Simulation summary

Crystal & Space group & System & Functional & Remark & Substitution energy E_sub [eV] \\
\hline
orthorhombic BiSbOS2 & Cmme & As_S center (4-fold site), 1 out of 12 & HSE06+D3(BJ) & doubtful: it includes the strain energy of another functional's geometry & 1.40 \\